Nb4W5Mo (space group P4/mmm)
functional: DFT-HSE06
remark: doubtful: it includes the strain energy of another functional's geometry
formation energy: -0.06 eV per atom

HfLiNi4 (space group F-43m)
functional: TM
formation energy: -0.30 eV per atom

Ti5Mo6Cu (space group Immm)
functional: DFT-PBEsol
formation energy: 0.04 eV per atom

Au8Sn3 (space group C2/m)
functional: DFT (LDA)
remark: doubtful: it includes the strain energy of another functional's geometry
formation energy: -0.08 eV per atom